Task: estimate the DFT-r2SCAN result for brittle cleavage along a (111) sheet of Zr solutes occupying Rh lattice sites in cubic rhodium metal in Fm-3m (4.0 Zr per nm² or 1 per 4 primitive cells of the plane, neutral cell, cut between atomic planes 2.19 Å apart) (remark: r2SCAN probably overstates the clean faces' magnetism).
Answer: maximum local magnetic moment at a rigid opening of 2.2 Å 0.51 μB and largest local moment μ_max in the unrelaxed, widely separated halves 0.50 μB